Calculated properties

the Hf(CH₃NCH₂) adsorbate on the Si termination of HfSi(210) (axis convention b < c < a) was studied in rev-vdW-DF2, where its internal Hf-N bond length of the adsorbate equals 1.99 angstrom and its maximum C-N bond length within the adsorbate equals 1.46 angstrom.